compound & symmetry & method & mean atomic volume [Å^3/atom] \\
\hline
Sn$_{2}$Zr$_{2}$S$_{7}$Se & Pm, #6 & PET-MAD-S 1.6+D3(BJ) (machine-learned potential) & 23.4 \\